compound	symmetry	system	theory	remark	surface energy γ [J/m^2]	measured
Nb1 O5 Ta1	Pmn21	(100) face, t_film = 9.5 Å	DFT-LDA	-	0.95	-
fluorite-type CoSi2	Fm-3m	(110) surface, 5.6 Å film	DFT (PBEsol)	-	1.96	-
Cu1 Zn1	R-3m	(11-20) face, t_film = 5.2 Å	MACE-MPA-0 (machine-learned potential)	-	1.10	-
In2GaAl2Sb5	R3m	(11-20) surface, 6.8 Å film	PET-OMat-S (machine-learned potential)	-	0.43	-
Al1 Ga1 O3	R-3	(0001) face, t_film = 8.8 Å	DFT (PBEsol)	-	1.12	-
Mg2 O3 Zn1	Immm	(001) face, t_film = 18.2 Å	DFT-LDA	doubtful: it includes the strain energy of another functional's geometry	2.34	-
Co1 Ni1 Si2	P21	(001) face, t_film = 4.5 Å	r2SCAN meta-GGA	-	1.43	-
B2 Mo1 W1	I-4m2	(100) face, t_film = 4.7 Å	DFT (PBEsol)	-	3.97	-
GaAlSb2	Pmc21	(010) surface, 22.7 Å film	SevenNet-0 (machine-learned potential)	-	0.43	-
Ru2CoNi3Al6	Cmmm	(010) surface, 12.5 Å film	SevenNet-l3i5 (machine-learned potential)	-	1.66	-
Nb1 Ta1	Pm-3m	(110) face, t_film = 9.3 Å	RPBE	doubtful: it includes the strain energy of another functional's geometry	2.05	-
bcc Fe	Im-3m	(110) face, t_film = 5.9 Å	DFT (PBEsol)	-	2.95	Fe (δ, Im-3m): mean surface energy = 2.08 J/m² (polycrystal)
η-AuSn4	Ccce	(001) face, t_film = 13.1 Å	PW91	doubtful: it includes the strain energy of another functional's geometry	0.53	-
Al1 N1	-	(10-10) face, t_film = 13.5 Å	TPSS	doubtful: it includes the strain energy of another functional's geometry	2.27	-
Ge1 Si1 Ti1	F222	(110) face, t_film = 4.3 Å	DFT (PBE)	-	1.65	-
CoFe	P-6m2	(11-20) surface, 3.6 Å film	DFT (PBE)	doubtful: it includes the strain energy of another functional's geometry	2.95	-
Fe2Co2PtNi	P4/mmm	(110) surface, 6.1 Å film	DFT (PBE)	-	1.96	-
Ni1 Ti2	Fm-3m	(111) face, t_film = 13.5 Å	DFT (PBE)	-	1.41	-
Ge1 Sb2 Sn1 Te5	Cm	(010) face, t_film = 12.4 Å	DFT-LDA	doubtful: it includes the strain energy of another functional's geometry	0.33	-
hcp Al	P63/mmc	(10-10) face, t_film = 7.4 Å	PW91	doubtful: it includes the strain energy of another functional's geometry	0.73	Al (Fm-3m): mean surface energy = 0.98 J/m² (solid-vapor surface)
Ni1 Si2 Ti1	Pmn21	(100) face, t_film = 7.6 Å	r2SCAN+rVV10	doubtful: it includes the strain energy of another functional's geometry	1.73	-
trigonal Te	P3221	(0001) surface, 9.9 Å film	DFT (PBEsol)	-	0.48	-
χ-WCo3	-	(0001) face, t_film = 6.1 Å	EAM (force field)	-	1.95	-
As1 In3 Sb2	I-4m2	(100) face, t_film = 6.8 Å	DFT-LDA	doubtful: it includes the strain energy of another functional's geometry	0.58	-